formula  symmetry  system  method  result
FePdB2  I-4m2  -  PBEsol  formation energy -0.22 eV per atom
InGaAl₄N₆  Cm  +0.8% (100) biaxial strain  PBEsol  electron effective mass 0.25 electron masses